Simulation summary

[r²SCAN+D3(BJ)+SOC] BaSrS₂O₈ [R-3]: theoretical min. direct gap = 6.797 eV
[SevenNet-0 (machine-learned potential)] CsRbK₂I₄ [P2/m]: volume = 51 A^3/atom
[OFR2] MgCu₆In [P-6m2]: electronic density of states near the Fermi level (within about 0.2 eV) = 0.318 states/eV per atom
[GFN1-xTB (tight binding)] Sn₂Si₂Ge [R3m], [0001] axis strained uniaxially by -0.8%: volume = 26 A^3/atom